DFT results

the aqueous oxidation of the Si-Ge bond of SiH(GeH3)F-GeH3 (a cluster model of SiGe) by peracetic acid, 3 further explicit waters, etchant at 1 mol/L, multistep oxidation; r²SCAN-D4/SMD//B3LYP-D4 (remark: this method missed its lab check; ωB97M-V's barriers for Ge and SiGe are far above those from measured etch rates); Gibbs energy barrier at 25 °C (largest rise from the reactants or any minimum reached first): 30.8 kJ/mol; log10 of the Eyring rate per bond in s⁻¹ (25 °C, 1 mol/L of etchant): 7.4
water attack on SiF$_{3}$-OH with Si–O bond rupture under aqueous conditions, 3 further explicit waters, in pure water, associative path; DLPNO-CCSD(T)/CBS//B3LYP-D4 plus ωB97M-V/SMD solvation (remark: this method missed its lab check); Gibbs energy barrier at 25 °C (largest rise from the reactants or any minimum reached first): 25.9 kJ/mol; log10 of the Eyring rate per bond in s⁻¹ (25 °C, in pure water): 8.3